Calculated properties

MnFe2CoNi (space group Fmm2)
functional: GGA-PBEsol
lowest optical phonon frequency at Γ (imaginary shown as negative): -81.20 1/cm

C7H6N4S (space group P-1)
functional: rVV10
lowest optical phonon frequency at Γ (imaginary shown as negative): 50.58 1/cm

AsSeCl (space group P21/m)
functional: r2SCAN+D3(BJ)
lowest optical phonon frequency at Γ (imaginary shown as negative): 24.60 1/cm
E_onset (α = 10 μm⁻¹): 2.373 eV
reflectance at 589 nm: 33.04 %
n at 589 nm: 3.684
absorption index k at 589 nm: 0.259
n at 193 nm: 0.833

HfTiFe3Sb2 (space group R3m)
functional: MACE-MPA-0 (machine-learned potential)
lowest optical phonon frequency at Γ (imaginary shown as negative): 107.3 1/cm